DFT results

Within r²SCAN+U+rVV10, C14H18Co2N2O14 (#2) is found to have a formation energy of -0.7 eV/atom.

Within r2SCAN, RhPt3Si4 (#6) is found to have a states at the Fermi level per eV per atom of its element (Rh 4d) of 0.30, a states at the Fermi level per eV per atom of its element (Pt 5d) of 0.19 and a states at the Fermi level per eV per atom of its element (Si 3p) of 0.15.

C14H12CoN8 (#2) was studied in r²SCAN+rVV10, where its mean Bader basin volume (Co) equals 11.0 Å³, its mean Bader basin volume (C) equals 9.5 Å³, its mean Bader basin volume (N) equals 14.3 Å³ and its mean Bader basin volume (H) equals 6.1 Å³.

Within r2SCAN, TaCu5Au4 (#123) is found to have a field gradient Vzz (Ta) of 9.11 ×10²¹ V/m², a field gradient's asymmetry (Ta) of 0.00, a quadrupole coupling size (Ta) of 698 MHz and a highest NQR line (Ta) of 150 MHz.

BaSrYNbO6 (P-1) was studied in r2SCAN, where its electron density of states mass equals 2.1 m_e, its effective density of conduction states at 300 K equals 7.7e+19 per cm³, its distance to the next conduction band equals 0.01 eV, its hole mass equals 4.5 m_e, its hole density of states mass equals 11 m_e and its effective density of valence states at 300 K equals 8.7e+20 per cm³.

CaLa4Si3O13 (#173) was studied in r2SCAN, where its electron density of states mass equals 2.6 m_e, its effective density of conduction states at 300 K equals 1.1e+20 per cm³, its distance to the next conduction band equals 0.04 eV, its hole mass equals 3.8 m_e, its hole density of states mass equals 5.6 m_e and its effective density of valence states at 300 K equals 3.3e+20 per cm³.

C14H13AgBF4N5 (#2) was studied in r²SCAN+rVV10, where its energy above hull equals 271 meV/atom, its cohesive energy equals 4.98 eV/atom and its density equals 1.94 g/cm³.

Within HSE06, CoC2N4H2 (#58) is found to have a calculated band gap of 3.3 eV.

ScAu2Zn2 (#11) was studied in r2SCAN, where its unscreened plasma energy of free electrons equals 4.45 eV, its least unscreened plasma energy over polarisations equals 3.30 eV, its lowest plasmon equals 11.81 eV, its plasmonic quality −ε1/ε2 at 633 nm equals 0.42, its sunlight absorbed by an opaque piece equals 36 % and its daylight through a 10 nm film equals 24 %.

Within r2SCAN, TaV2Pt (#40) is found to have a plasma frequency of 2.66 eV, a rms Fermi velocity of 2.14 ×10⁵ m/s, a resistivity times mean free path of 16.3 ×10⁻¹⁶ Ω m², a lowest plasma frequency of 2.15 eV, a highest plasma frequency of 2.90 eV and a resistivity times mean free path along best axis of 14.0 ×10⁻¹⁶ Ω m².

Within r2SCAN, V4RuRh4 (#139) is found to have a nearest neighbours (V–Ru) of 2.53 Å and a nearest neighbours (V–Rh) of 2.64 Å.

Within HSE06, NaV2O4 (#59) is found to have a sizes of the largest moments within atomic spheres (V) of 1.43 μB.

Within r2SCAN, Au9Zn4 (I4/m) is found to have an interband ε2 (3 eV) of 7.1 and an interband ε2 (5 eV) of 4.5.

Within r²SCAN + SOC, AuAlS2 (#13) is found to have a valence spin splitting of 0.00 meV, a valence spin splitting coefficient α of 0.00 eV Å, a conduction spin splitting of 0.00 meV and a conduction spin splitting coefficient α of 0.00 eV Å.

BiNiPtO6 (P42nm) was studied in r²SCAN+U, where its quadrupole coupling size (Ni) equals 3.68 MHz and its highest NQR line (Ni) equals 2.02 MHz.

Ca2Ni4Sb3As (#115) was studied in r2SCAN, where its absorption of a small sphere in water (400 to 700 nm) equals 24 μm²/μm³ and its absorption of a small sphere in water (700 to 1350 nm) equals 7.4 μm²/μm³.